At the rev-vdW-DF2//r²SCAN+rVV10 level, the reaction SiH2CH3* + H* → SiH2* + CH4(g) (elimination from an adsorbed fragment; the group's CH3 leaves with the other site's H) at the two atoms of one dimer (Si-SiH2CH3 and Si-H) on Si(001)-(2×1):H surface, apart from the reacting sites (periodic surface cell, 2.36 nm²) (remark: not checked against measurements; may be too high, as the path was followed without spin; the path's product lies well above the lowest) shows a barrier for the back reaction of the adsorbed products of 0.68 eV.

At the transition-state theory with Eckart tunneling on ωB97M-V//ωB97X-D3(BJ) level, the gas-phase ligand exchange WCl5 + SiH2Cl2 → WHCl4 + SiHCl3 (remark: not checked against measurements; strong spin-orbit coupling is left out) shows a high-pressure-limit log₁₀(reaction efficiency per collision) at 100 °C of -13.6, a high-pressure-limit log₁₀(reaction efficiency per collision) at 200 °C of -12.0, a high-pressure-limit log₁₀(reaction efficiency per collision) at 300 °C of -10.8 and a high-pressure-limit log₁₀(reaction efficiency per collision) at 400 °C of -10.1.

According to ωB97X-D3(BJ), the transition state of the gas-phase protolysis CoCp2 + CH3OH → Co(CH3O)Cp + CpH (quartet path) has an absolute frequency of the imaginary mode of 939 cm^-1, a net charge of the first reactant fragment from Hirshfeld population analysis of 0.10 e and an excess of spin-up over spin-down electrons on the first reactant's atoms of 2.90.

At the r²SCAN+SOC + Boltzmann transport level, the palladium boride Pd2B [Pnnm] (remark: the same calculation in r2SCAN missed its lab check) shows a phonon-limited electrical resistivity along a at 673 K of 25.3 μΩ·cm, an electrical resistivity due to phonon scattering at 673 K, current along b of 18.9 μΩ·cm, a ρ_c(673 K), phonon-limited of 55.1 μΩ·cm and a directionally averaged electron-phonon resistivity at 673 K of 27.1 μΩ·cm.

At the PBEsol at r²SCAN's lattice level, the B_Si–Si_N complex in beta-silicon nitride (charge +1, C1 symmetry, atom: the defect's B, with 3 N and 1 Si as neighbours) shows an ω_E (stiffest axis, all other atoms clamped) of 880 cm^-1.

According to r²SCAN + a Boltzmann size-effect model, bcc tantalum metal ((110)-oriented single crystal, current in the (110) plane at 90° to [1-11], completely diffuse boundary scattering at the surfaces) (remark: not checked against measurements) has a square-wire resistivity at 295 K and 5 nm linewidth of 22.1 μΩ·cm, a square-wire resistivity at 295 K and 10 nm linewidth of 17.8 μΩ·cm and a square-wire resistivity at 295 K and 20 nm linewidth of 15.8 μΩ·cm.

At the PBE0-D3(BJ)/SMD//B3LYP-D4 level, Si–N bond cleavage by F⁻ in the silicon nitride cluster model Si(NH2)(OH)2-N(SiH3)2 in aqueous solution (explicit solvation by 3 further H2O, 1 mol dm⁻³ etchant, by an associative mechanism) (remark: this method missed its lab check; the change with temperature is unreliable; ωB97M-V's Si-N barriers are far below those from measured etch rates) shows a base-10 logarithm of the per-bond Eyring rate in s⁻¹ at 80 °C and an etchant concentration of 1 mol L⁻¹ of -0.7.

According to ωB97M-V//ωB97X-D3(BJ), the gas-phase dissociative electron attachment e⁻ + WF5(NCO) → WF5⁻ + NCO (remark: not checked against measurements; far from the other functionals) has a thermochemical reaction threshold ΔE(0 K) of 1.20 eV.

At the HSE06-D3//r²SCAN+rVV10 level, SiMe3(NMe2) adsorbed on α-cristobalite SiO2(101) with 2.4 OSiMe3 and 2.4 OH per nm² (molecularly adsorbed at 0.61 per nm²) (remark: not checked against measurements; one of several forms of this termination) shows a ΔE_ads (negative means binding) of -0.58 eV.

According to LAK + Landauer transport, S at the Σ5 (210)[001] symmetric tilt grain boundary in fcc Cu (substitutional at Cu site, 7.0 solute atoms/nm²) (remark: the same calculation in r2SCAN missed its lab check on pure metals' clean boundaries; the solute changed the boundary's structure) has an additional specific resistance due to the solute of 0.831 fΩ m², a specific resistance (resistance × area) of 0.977 fΩ m², a 1 − T̄ (T̄ = mean electron transmission probability) of 53.0 % and a Landauer conductance per unit cross-sectional area of 0.5424 ×10¹⁵ S/m².

According to PBE0-D3(BJ) on r²SCAN+rVV10 geometries, the reaction Al-O + H2S → Al-SH + H-O of one molecule with one Al-O bond in Al2O3 glass (single reaction site picked for a low TS: breaking bond 1.77 Å, first shell of attacked Al 4 O, first shell of leaving O 3 Al, angles to the bond at leaving atom 91° and 138°) (remark: a learned potential made the glass; the attacked bond doesn't fully break) has a calculated E_g(Γ) at the transition state of 6.16 eV and a calculated E_g (supercell, Γ, product state) of 5.82 eV.

At the CCSD(T)//ωB97X-D3(BJ) level, the reaction Si(CF3)F2(g) → Si(CF3)F(g) + F(g) (remark: not checked against measurements) shows a ΔE_diss(0 K) of 4.99 eV.

At the r²SCAN ΔSCF level, an O atom (neighbours Ga at 1.90 Å (which has 3 O), Ga at 1.90 Å (5 O), Ga at 1.91 Å (4 O); H at 2.21 Å; 1.67 Å from the defect) at an O vacancy holding one H (charge -1; as H on metal; the missing O was bonded to 3 Ga; nearest metals Ga at 1.8 Å, Ga at 1.9 Å, Ga at 2.3 Å, Zn at 3.1 Å and Zn at 3.2 Å) in amorphous GaZnO_x (Ga/Zn = 1/1) (remark: not checked against measurements; a learned potential made the glass; metals trap two of the electrons, and in HSE06 such forms are almost never as stable as charge +1; without the cell's charged background, about 0.2 eV higher per unit of positive charge) shows a ΔBE(O 1s) relative to the O mean in the defect-free film of -0.17 eV.

According to HSE06 ΔSCF on r²SCAN geometries, a random atom in amorphous Ga-Zn oxide (Ga:Zn = 5:1) (defect-free) (remark: not checked against measurements; a learned potential made the glass) has a ΔE_B(Ga 2p) relative to the Ga average in the defect-free film (mean of 4 sites) of -0.06 eV, a Ga 2p chemical shift with respect to the average Ga 2p binding energy in the defect-free film, lowest of 4 sites of -0.42 eV, an E_b(Ga 2p, highest of 4 sites) − E_b(Ga 2p, defect-free film mean) of 0.23 eV, a Ga 2p binding energy shift scatter (1σ, 4 sites) of 0.27 eV, a ΔE_B(O 1s) relative to the O average in the defect-free film (mean of 16 sites) of 0.05 eV and an O 1s chemical shift with respect to the average O 1s binding energy in the defect-free film, lowest of 16 sites of -1.02 eV.

According to LAK on r²SCAN geometries, an In atom (bonded to 5 O at 2.05 to 2.32 Å) in In2O3 in the amorphous phase (pristine, quenched model 2) (remark: such values missed their lab check, which had only other elements; a learned potential made the glass; the sign means little, as η is near 1) has an indium-115 quadrupolar coupling C_Q of 309 MHz.

According to ωB97X-D3(BJ), the transition state for the gas-phase ligand-exchange reaction SnCl4 + Zn(C2H5)2 → Sn(C2H5)Cl3 + Zn(C2H5)Cl (along the singlet reaction coordinate) has an incipient Zn–Cl bond distance of 2.83 angstrom and a Mayer bond order of the forming Zn-Cl bond of 0.14.

According to r²SCAN+rVV10, the reaction SiH3(NiPr2) → SiH2(NiPr2)* + H* (SiH3(NiPr2) = (diisopropylamino)silane) at a full inhibitor layer of (dimethylamino)trimethylsilane (bound by SiMe3(NMe2) → SiC5H14N* + ½ H2; 1.9 per nm²), less one molecule per cell, on bare Ru(0001) (1.57 nm² cell) (remark: not checked against measurements) has a ΔE_r for forming the adsorbed products from the non-interacting reactants of -4.08 eV.

According to HSE06+D3(BJ)//r²SCAN+rVV10, a Ti adatom on bare GaN(10-10) (remark: the same calculation in r2SCAN+rVV10 missed its lab check on metal adatoms; the adatom is metastable, as it's lower once it enters or rearranges the surface) has an adsorption energy referenced to the isolated gas-phase atom (negative if bound) of -4.100 eV.

At the a mean-field microkinetic model on r²SCAN+rVV10//rev-vdW-DF2 (worse than guessing on published processes) level, thermal ALD of Rh on Rh(111) from Rh(CH2CHCHCH2)Cp, then chd (doses: 10 Pa for 2 s then 100 Pa for 10 s, with 5 s purges, chd: 1,3-cyclohexadiene) (remark: this model missed its lab check; the precursor already loosens a ligand as it lands; the model has no sink for the precursor's carbon, so any that stays limits growth; no sign that the precursor is stable; the slab's lower magnetic state isn't used; the window has gaps) shows an ALD window upper limit (scan range 50–400 °C) of 200 °C.

According to PBEsol ΔSCF on r²SCAN+rVV10 geometries, an F atom (bonded to C; F-C 1.38 Å; one of 3 alike) of intact adsorbed hexafluoroacetylacetone (enol) on pristine Mo(110) (adsorbate coverage of 0.89 per nm²) (remark: not checked against measurements) has a core-level F 1s binding-energy shift (relative to F bonded to C in gaseous Hhfac, 1.34 Å from its heavy neighbour, after adding the adsorbate-free surface's work function) of -2.28 eV.

According to ωB97M-V//ωB97X-D3(BJ), gaseous B(CH2SiMe3)Cl2 (name: dichloro(trimethylsilylmethyl)borane) has an ionization energy without geometry relaxation of 10.42 eV and an adiabatic IE of 9.50 eV.

According to r²SCAN, an isolated [100] wire in vacuum, 1.46 nm in diameter, of rhodium aluminide [Pm-3m] (38 atoms per unit cell, composition Al19Rh19, T = 300 K, transport along the wire axis) (remark: not checked against measurements) has a ballistic Landauer conductance at μ − E_F = -0.2 eV of 13.4 G₀, a ballistic Landauer conductance at μ − E_F = -0.1 eV of 11.2 G₀, a ballistic Landauer conductance at μ − E_F = +0.1 eV of 10.3 G₀ and a ballistic Landauer conductance at μ − E_F = +0.2 eV of 10.1 G₀.

At the ωB97M-V//ωB97X-D3(BJ) level, the gas-phase dissociative electron attachment e⁻ + GaMe(NMe2)2 → Ga(NMe2)2⁻ + CH3 (remark: not checked against measurements) shows a thermochemical reaction threshold ΔE(0 K) of 1.63 eV.

At the DD-r²SCAN level, the N_O–Va_O complex in rutile germania [P42/mnm] (most stable configuration of each charge state) (remark: not checked against measurements) shows a relaxation volume for q = -1, E_F at the VBM of 3.8 Å3, a relaxation volume in charge state -1 with the Fermi level at the conduction band minimum of -4.5 Å3, a gradient of formation energy against tensile biaxial strain, (001) plane, charge -1, p-type limit (E_F at VBM) of -181 meV/%, a strain sensitivity of the defect formation energy under [100] uniaxial tensile stress, signed minimum over orientations (q = -1, Fermi level at VBM) of -53 meV/% and an upper limit over orientations of the formation energy vs. tensile strain slope, uniaxial stress along [100], charge -1, Fermi energy at the valence band edge of -42 meV/%.

According to ωB97M-V/SMD//B3LYP-D4, the reaction of the F⁻ anion with SiHF2–GeH3 (model compound for SiGe) that cleaves the Si–Ge linkage in water (explicit solvation by 3 further H2O, 1 mol dm⁻³ etchant, by an associative mechanism) (remark: this method missed its lab check) has a complexation free energy at 25 °C (reactant complex minus separated reactants) of 40.2 kJ/mol, a Gibbs free energy of the first intermediate (adduct) relative to the separated reactants at 25 °C of -14.3 kJ/mol, a Gibbs free energy of the second intermediate (adduct) relative to the separated reactants at 25 °C of 17.4 kJ/mol, a Gibbs free energy change from the isolated reactants to transition state 3 (silicon–germanium bond scission) at 25 °C of 29.0 kJ/mol, a Gibbs free energy of intermediate 3 (bond cleaved, new group on the central atom) relative to the separated reactants at 25 °C of 10.0 kJ/mol and a Gibbs free energy of the product complex relative to the separated reactants at 25 °C of -117.5 kJ/mol.

At the ωB97M-V/SMD//B3LYP-D4 level, H2PO4⁻-mediated Si–N bond breaking in the SiF3-NHSiH3 cluster model of silicon nitride in water (plus 3 explicit H2O, etchant conc. 1 M, proceeding associatively on a path other than the lowest found) (remark: this method missed its lab check; ωB97M-V's Si-N barriers are far below those from measured etch rates) shows a ΔG‡(25 °C, largest rise from reactants or any earlier minimum) of 39.2 kJ/mol.

According to ωB97M-V//ωB97X-D3(BJ), gaseous WF3(NH2)⁻ (doublet, anion of: amidotrifluorotungsten) has a quartet–doublet electronic energy gap (E_Q − E_D) of 0.29 eV.

According to r²SCAN-D4//ωB97X-D3(BJ), the reaction ScOCl(g) → ScCl(g) + O(g) (remark: not checked against measurements; a ground state's spin is unsure) has a ΔE_diss(0 K) of 7.24 eV.

According to HISS, an As dangling bond (backed by one As, one Ga and one In) with S in place of the As near the interface of Al2O3 on As-terminated In0.5Ga0.5As(001) (0.9 Å deep in In0.5Ga0.5As, interface 1, top As-terminated In0.5Ga0.5As(001)/Al2O3 interface) (remark: one site in one model; a metastable level in HSE06; includes a wider rearrangement of the stack; the same calculation in HSE06 missed its lab check) has an E_t − E_v (-1/-2), In0.5Ga0.5As of 0.18 eV.

According to B3LYP-D4/C-PCM with no outer waters, aqueous [Ga(C3H7NO2)(OH)(H2O)4]²⁺ (octahedral, singlet, ligand bound by 1 carboxyl O, protonated at amine N; ligand, in any protonation state: β-alaninate) has a maximum harmonic frequency ω_max of 3807 cm^-1.

According to scalar-relativistic r²SCAN, an isolated pair of neutral Rh and I atoms (lowest electronic state found, spin-unrestricted) has a number of unpaired electrons (n_α − n_β) at r = 0.35 Å of 2, a number of unpaired electrons (n_α − n_β) at r = 0.4 Å of 2, a number of unpaired electrons (n_α − n_β) at r = 0.45 Å of 2, a number of unpaired electrons (n_α − n_β) at r = 0.6 Å of 0.00, a number of unpaired electrons (n_α − n_β) at r = 0.7 Å of 0.00 and a number of unpaired electrons (n_α − n_β) at r = 0.8 Å of 0.00.

According to DD-r²SCAN, the point defect Hg_C in diamond (carbon) (net spin moment: 2 μB for charge 0, 1 μB for charge -1) (remark: the spin is unsure; such values missed their lab check) has a vertical emission energy for radiative electron capture at charge state 0 of 2.52 eV, a vertical optical transition energy for electron ionization at q = -1 of 2.80 eV, a vertical emission energy for radiative capture of a hole by the defect in charge state -1 of 2.78 eV and a vertical photoionization energy for hole emission from charge state 0 of 3.07 eV.